Computed values

monoclinic AuAgGeO₂ (space group No. 15) by DFT-r2SCAN => mean distance from Ge to its 2 nearest neighbours 1.912 Å